{"formula": "InGaZnO4 in the amorphous phase", "case": "O atom (bonded to 2 In and 2 Zn at 1.97 to 2.24 Å), defect-free, quenched sample 1", "xc": "r²SCAN with semicore states", "remark": "such values missed their lab check; a learned potential made the glass", "quadrupole coupling C_Q of ¹⁷O [MHz]": -3.34}